Calculated properties

Formula  Symmetry  Theory  Volume [Å³ per atom]
As₃B₂K₆P  P1, triclinic  BEEF-vdW  32.1